First-principles data

When an atomically thin sheet of Sc3Sb3Se2STe6 is calculated with RPBE (remark: doubtful), the electron affinity χ is 3.22 eV.